Crystal  Case  Theory  Remark  Result
adsorbate-free Si(001)-(2x1)  band of the Si-H stretch of SiH bonded to three Si (one mode per cell) at the reacting site after the step SiH2Cl2(g) → SiHCl2* + H* (at the two atoms of one dimer (bare Si and bare Si)), 2.4 nm² supercell  r²SCAN+rVV10  the product may have lower forms  mean length of the stretching bonds 1.492 Å; Cartesian force constant between the bond's two atoms (along the bond) 16.2 eV/Å²
OSiMe3/OH-terminated a-SiO2 (2.1 and 2.1 groups/nm², respectively)  band of the antisymmetric Si-O stretch of O bonded to two Si (the 2nd highest in wavenumber of 3 such; one mode per cell), 1.5 nm² supercell  GGA-PBEsol  one small patch, and a learned potential made the glass  mean length of the stretching bonds 1.631 Å